## amorphous InGaZnO4 of low density (5.53 g/cm³), O atom (of a hydroxyl; neighbours Ga at 1.87 Å (which has 3 O), In at 2.18 Å (5 O); H at 0.984 Å; 0.98 Å from the defect) at an O vacancy holding two H (charge +2; as one H on metal and a hydroxyl; the missing O was bonded to 3 In and 1 Ga; nearest metals Ga at 1.9 Å, In at 2.3 Å, In at 2.4 Å, In at 2.6 Å and In at 3.5 Å)
LAK on r²SCAN geometries results
remark: such values missed their lab check; a learned potential made the glass; includes a lasting rearrangement of the glass
electric quadrupole coupling constant C_Q of the O-17 nucleus: 7.02 MHz
electric-field-gradient (EFG) asymmetry η: 0.56